Compound, Symmetry, Functional, CBM effective mass [mₑ]
K₂BiInBr₆, "R3, no. 146", r²SCAN+rVV10, 0.84
TlPaOBr4, C2/m, r²SCAN+rVV10, 20.00